Simulation summary

Compound; Symmetry; Theory; min. NN distance for In [Å]
Ca2In2O5; C2/c; PBEsol; 2.022